{"formula": "tetragonal LaSc₂S₄Br", "sg": "P4/mmm", "xc": "GGA-PBE", "volume [Å³ per atom]": 29.7}
{"formula": "rhombohedral Ni₃TeO₆ (nickel orthotellurate)", "sg": "R3", "xc": "SevenNet-0 (machine-learned potential)", "remark": "not the ground state", "lowest optical phonon at the zone centre (negative if imaginary) [cm⁻¹]": 143.8}
{"formula": "trigonal HfZrVN₃", "sg": "P3m1", "xc": "SCAN", "remark": "doubtful", "calculated band gap [eV]": 0.00}
{"formula": "trigonal Zr₂NbN₃", "sg": "P3̄m1", "case": "+2% biaxial (0001) strain at constant perpendicular cell length", "xc": "GGA-PBEsol", "mean distance to the nearest neighbour [Å]": 2.267, "shortest distance from Nb to its first shell of neighbours [Å]": 2.248, "longest distance from Nb to its first shell of neighbours [Å]": 2.248}